{"formula": "orthorhombic Li₄CuNCl₂", "sg": "#71", "case": "(100) face, thickness t = 9.0 Å", "xc": "HSE06", "theoretical band gap [eV]": 0.61}
{"formula": "tetragonal MgZn₂WN₄", "sg": "#121", "case": "(100) face, thickness t = 11.7 Å", "xc": "r2SCAN", "theoretical band gap [eV]": 0.64}
{"formula": "tetragonal Y₂NiGa", "sg": "#123", "xc": "PBEsol", "theoretical band gap [eV]": 0.00}
{"formula": "rhombohedral Al₂Mo₄W", "sg": "#160", "xc": "HSEsol", "theoretical band gap [eV]": 0.00}
{"formula": "Ru4FeGa5", "sg": "P4/mmm", "case": "(110) surface, 4.2 Å film", "xc": "PBEsol+DMFT", "theoretical band gap [eV]": 0.00}
{"formula": "Rh3Pt", "sg": "P63/mmc", "case": "(0001) surface, 6.6 Å film", "xc": "r2SCAN", "theoretical band gap [eV]": 0.00}
{"formula": "hexagonal Y₃CuAl₃Ge₂", "sg": "#189", "case": "(101̄0) face, thickness t = 18.1 Å", "xc": "r2SCAN", "theoretical band gap [eV]": 0.00}
{"formula": "cubic MnIr₃", "sg": "#221", "case": "(111) face, thickness t = 8.7 Å", "xc": "LDA", "theoretical band gap [eV]": 0.00}